Computed values

Compound & System & Functional & Remark & Isotropic HFCC (14N) of the atom with the largest spin population, charge state +2 [MHz] \\
\hline
an O vacancy with added N near the interface of amorphous HfO2 on amorphous SiO2 & 0.3 Å into the amorphous HfO2 from interface 1 & HSE & one site in one model; this method missed its lab check & 37.1 \\